DFT results

compound  space group  system  theory  result
AsGa2P  P-4m2, no. 115  under biaxial strain of -0.5% in the (100) plane  GFN1-xTB (tight binding)  strain energy 0.412 meV atom⁻¹; direction-averaged in-plane stress σip (positive for tension) -0.595 GPa
Al2Ni3Ti3  Pm, no. 6  under uniaxial strain of +2% in the [001] direction  PET-OMat-S (machine-learned potential)  strain energy 2.490 meV atom⁻¹; tension-positive uniaxial stress 2.783 GPa
N2NaNb  R-3m, no. 166  +3% biaxial (0001) strain at constant perpendicular cell length  DFT-PBEsol  strain energy 29.99 meV atom⁻¹; direction-averaged in-plane stress σip (positive for tension) 13.01 GPa
nevskite (BiSe)  P-3m1  +1.6% biaxial strain in the (0001) plane  PBE+D3(BJ)  strain energy 3.321 meV atom⁻¹; direction-averaged in-plane stress σip (positive for tension) 1.191 GPa
AlGa3O6  Cm, no. 8  under uniaxial strain of -2% in the [010] direction  DFT-PBEsol  strain energy 3.909 meV atom⁻¹; tension-positive uniaxial stress -6.095 GPa
Ru  -  under biaxial strain of -1% in the (0001) plane  CHGNet 0.3.0 (machine-learned potential)  strain energy 2.689 meV atom⁻¹; direction-averaged in-plane stress σip (positive for tension) -3.195 GPa
AsB3Ga3N5  P3m1, no. 156  under biaxial strain of -2.4% in the (0001) plane  PBE+D3(BJ)  strain energy 17.14 meV atom⁻¹; direction-averaged in-plane stress σip (positive for tension) -11.78 GPa
akimotoite (MgSiO3)  R-3  -1.5% biaxial strain in the (0001) plane  DFT-r2SCAN  strain energy 7.796 meV atom⁻¹; direction-averaged in-plane stress σip (positive for tension) -9.232 GPa